Simulation summary

1. (100)-oriented SiSn surface [Pmna], 4.2 Å film, hydrogen-capped: HSE06 electron affinity χ 3.05 eV
2. In5N2PAs2 [Imm2], (100) surface, 5.9 Å film: r²SCAN electron affinity χ 4.34 eV
3. Rb2TiBr4I2 [C2/m], (010) surface, 15.0 Å film: AM05 electron affinity χ 4.47 eV
4. (001)-oriented K2UO4 surface [I4/mmm], 19.8 Å film: HSE06 electron affinity χ 0.85 eV
5. Ba2CaF6 [Immm], (010) surface, 5.9 Å film: HSE06 electron affinity χ 1.81 eV
6. (001)-oriented MnSe2O5 surface [C2/c], 10.2 Å film: HSE06 electron affinity χ 2.56 eV
7. (010)-oriented Y2PtSi surface [Amm2], 4.0 Å film: r²SCAN electron affinity χ 2.02 eV
8. (11-20)-oriented CsICl6 surface [R-3m], 15.0 Å film: PBEsol electron affinity χ 5.08 eV
9. (110)-oriented SrScCuSeTe2 surface [Cmcm], 11.9 Å film: r²SCAN electron affinity χ 3.81 eV
10. SbSeO [C2], freestanding sheet, 3 layers: rev-vdW-DF2 electron affinity χ 4.03 eV
11. CeS2 [P4/nmm], (100) surface, 12.0 Å film: HSE06 (remark: doubtful: this k-mesh is coarse for a metal) electron affinity χ 6.06 eV
12. KNa2VSe4, (100) surface slab, about 11 Å thick (on the ordered crystal's own axes): PBEsol electron affinity χ 4.62 eV